Calculated properties

crystal, space group, system, theory, theoretical bandgap [eV]
InBi intermetallic, P4/nmm, -, r2SCAN+D3(BJ), 0.0
CeIrAl4Ga2 intermetallic, P4/mmm, shear strain of +6.75% between the [110] and [001] directions, DFT-PBEsol, 0.0
HfZrB, P2/m, +0.8% biaxial strain in the (001) plane, DFT-PBEsol, 0.0
SiP2O7, P6_3/m, -, DD-RSH-CAM, 11.2
CaMg2CdTe3Se, Fmm2, -, sX-LDA, 0.7
CaInSn intermetallic, P6_3/mmc, pressure: 2 GPa, HISS, 0.0
Pt4CoAl5, P4/mmm, +4.5% shear strain between [001] and [100], v2-sregTM, 0.0
Cu3Ag3In2, R-3m, "+3% biaxial strain in the (10-10) plane, other dimensions held", DFT-PBEsol, 0.0
Si3GeC4, Amm2, -, r2SCAN0, 3.8
C8H20Cu2I2N4S4, P-1, (010)-plane biaxial strain: +0.75%, r2SCAN+D3(BJ)-ATM, 2.2
Ta3Co7RuAl intermetallic, P3m1, -, DFT-HSE06, 0.0
Mg2CuGaSe4 (magnesium copper gallium selenide), I-4, pressure: 6 GPa, DFT-HSE06, 2.6
Au3NbSeTe3, R3m, -, DFT-HSE06, 1.5
Na2AuCoO4 (sodium gold cobalt oxide), Pm, pressure: 4 GPa, vdW-DF-C09, 0.5
Sn3Pb2CdTe5Se, Cm, at the lattice parameters of MgPb2Sn3Te5Se, DFT-HSE06, 0.7
CoRuAl, P3m1, on the lattice of CoAgAl, DFT-r2SCAN, 0.0